thortveitite (scandium disilicate) (space group C2/m, monoclinic), iridium replacing silicon (Ir$_{\mathrm{Si}}$), 1-in-8 replacement by mBEEF => total spin moment per cell 1 Bohr magnetons, highest spin moment of any atom 0.614 Bohr magnetons